Calculated properties

Formula  Case  Theory  Remark  Result
Cl substituting for Ni at the metastable form of the coincidence interface of Si-terminated NiSi2(111) with O-terminated α-quartz SiO2(0001)  one solute per 0.88 nm² of interface, lattice-matched at 7:4 surface cells with a 19.1° twist, mismatch strain of 2.4% and 2.4% taken up by SiO2  RPBE  not checked against measurements; an idealized interface, with no sites tried inside the SiO2; the partner has distorted; the clean interface may be only metastable; a lower, rearranged form isn't counted; the solute relaxes over 1 Å off that site  segregation energy from a substitutional site in bulk NiSi2 (negative if bound) (most stable site) -4.78 eV
a-InGaZnO4 (cooling rate 3 K/ps)  O atom (neighbours Ga at 1.81 Å (which has 4 O), Ga at 1.84 Å (4 O), In at 2.21 Å (6 O); H at 2.24 Å; 2.24 Å from the defect) at an O vacancy holding two H (charge 0; as two H on metals; the missing O was bonded to 2 In and 1 Zn; nearest metals In at 2.0 Å, In at 2.1 Å, Zn at 2.2 Å, Ga at 2.9 Å and Zn at 3.3 Å)  r2SCAN ΔSCF  not checked against measurements; a learned potential made the glass  core-level O 1s binding-energy shift (relative to its element's mean in the defect-free film) -0.06 eV
freestanding HfO2 membrane with (112) faces and 8 cation layers, derived from the tetragonal P42/nmc polymorph  planes indexed in a 3.6 × 3.6 × 5.2 Å lattice, strained by +3% along both in-plane axes, bare surfaces  r2SCAN on r2SCAN+rVV10 geometries  not checked against measurements  energy of the equally strained crystal that it was cut from relative to the bulk monoclinic (P21/c) phase without strain 184.7 meV per cation
pristine W(110)  reaction [S]* + SiH3(NiPr2) → NiPr2* + [S]SiH3 (SiH3(NiPr2) = (diisopropylamino)silane) at a full inhibitor layer of butanethiol (bound by BuSH → C4H9* + S* + ½ H2; 2.7 per nm²), 1.48 nm² surface unit cell  rev-vdW-DF2//r2SCAN+rVV10  not checked against measurements; from a constrained structure, not a true saddle  transition-state energy (relative to the separated reactants) 2.97 eV; activation barrier (from the adsorbed state) 4.15 eV